Calculated properties

With r2SCAN meta-GGA, we obtain for CuAgAl₂Te₄ (space group I4̄, no. 82) a G_VRH of 21.98 GPa, a polycrystalline Young's modulus (Hill) of 57.79 GPa, a ΔE_mix vs. I4̄2d CuAlTe₂ and I4̄2d AgAlTe₂ of 6.939 meV atom⁻¹, an isotropic Poisson ratio (VRH) of 0.315, a longitudinal wave velocity of the polycrystalline aggregate of 3.926 km/s and a transverse sound velocity v_t of the polycrystalline aggregate of 2.042 km/s.
Calculations on In₂BiSe (space group C2/m, no. 12) with PET-MAD-S 1.6 (machine-learned potential) yield a G_VRH of 28.19 GPa, a polycrystalline Young's modulus (Hill) of 72.61 GPa, an isotropic Poisson ratio (VRH) of 0.288, a longitudinal wave velocity of the polycrystalline aggregate of 3.505 km/s, a transverse sound velocity v_t of the polycrystalline aggregate of 1.913 km/s and a Debye temperature (elastic) of 209.5 K.
With PET-OMat-S (machine-learned potential), we obtain for Ta₂NiPd₁₁Al₂ (space group I4/mmm, no. 139) a G_VRH of 79.78 GPa, a polycrystalline Young's modulus (Hill) of 207.8 GPa, a largest normal-mode wavenumber at the simulation cell's Brillouin-zone center of 233.0 cm^-1, a ΔE_mix vs. P4/mmm TaPd₆Al and P4/mmm TaNi₆Al of 3.668 meV atom⁻¹, an isotropic Poisson ratio (VRH) of 0.302 and a longitudinal wave velocity of the polycrystalline aggregate of 4.964 km/s.
Calculations on La₂Rh₃Ge (space group P6₃/mmc, no. 194) with MACE-MPA-0 (machine-learned potential) yield a G_VRH of 28.01 GPa, a polycrystalline Young's modulus (Hill) of 77.85 GPa, an elastic modulus C11 of 176.8 GPa, an elastic modulus C12 of 80.50 GPa, an elastic modulus C13 of 90.24 GPa and an elastic modulus C33 of 186.1 GPa.